Calculated properties

Q: What does PBEsol give for the (100) surface of PrIr2Ge2 [P4/nmm] (4.2 Å film)?
A: The net magnetic moment μ is 0.4 μ_B/atom.

Task: estimate the LDA result for AgCoTi4 [P4/mmm].
Answer: net magnetic moment μ 0.0 μ_B/atom

Q: What does LDA give for a (010) thin film of InBi2SbTe6 (slab thickness of about 10 Å, indexed in the ordered cell, Sb atoms nearest the surface replaced with V)?
A: The net magnetic moment μ is 0.2 μ_B/atom.

Task: estimate the LDA result for a (11-20) slab of V2CS [R-3m] (film 6.1 angstroms in thickness).
Answer: net magnetic moment μ 0.2 μ_B/atom

Q: What does SOGGA give for a (0001) thin film of Ga2Mn2Si (slab thickness of about 10 Å, indexed in the ordered cell, Ga atoms nearest the surface replaced with Al)?
A: The net magnetic moment μ is 0.7 μ_B/atom.

Task: estimate the HSE12s result for a (110) slab of CrK3H6 [Fm-3m] (film 8.9 angstroms in thickness).
Answer: net magnetic moment μ 0.3 μ_B/atom

Q: What does PBEsol give for NpLiNa3O5 [Cm]?
A: The net magnetic moment μ is 0.1 μ_B/atom.

Task: estimate the PBEsol result for NdRbO2 [R-3m].
Answer: net magnetic moment μ 0.8 μ_B/atom

Q: What does PBEsol give for the (10-10) surface of TaRuCo [P63/mmc] (10.9 Å film)?
A: The net magnetic moment μ is 0.1 μ_B/atom.

Task: estimate the r²SCAN result for Pt5Cr3 [Cmmm].
Answer: net magnetic moment μ 1.3 μ_B/atom

Q: What does BEEF-vdW give for Co6CrMnSc4 [C2/m]?
A: The net magnetic moment μ is 0.7 μ_B/atom.

Task: estimate the WC result for a (001) slab of plutonium monoantimonide (PuSb) [Fm-3m] (film 9.2 angstroms in thickness).
Answer: net magnetic moment μ 2.5 μ_B/atom